GW (G0W0 from PBE) run on ScBN2 (R3m), in the unit cell of AlBN2 finished: calculated band-gap energy = 3.52 eV